{"compound": "adsorbate-free Ir(111)", "system": "band of the bend of IrH bonded to 9 Ir (the lower in wavenumber of 2 such; one mode per cell) at the reacting site after the step Pt(MeCp)Me3 → C9H15Pt* + H* (Pt(MeCp)Me3 dissociates at a C-H bond of the ring's methyl), computational cell 1.0 nm² in area", "method": "r2SCAN+rVV10", "remark": "not checked against measurements; the product may have lower forms", "infrared intensity I⊥ (per cell, field perpendicular to the surface plane) [km/mol]": 0.0}